DFT results

We ran r²SCAN+rVV10 on the reaction Mo(CO)6 → Mo(CO)5* + CO* at a full inhibitor layer of diethyl sulfide (bound by Et2S → C2H5S* + C2H5*; 2.6 per nm²) on bare Mo(110) (1.54 nm² cell) (remark: other bonds change too; the inhibitors move aside, over an unknown barrier) and found that its reacting Mo-C distance at the transition state (shorter of two) is 1.96 Å, its reacting Mo-C distance at the transition state (longer of two) is 2.85 Å and its reacting Mo-Mo distance at the transition state is 3.09 Å.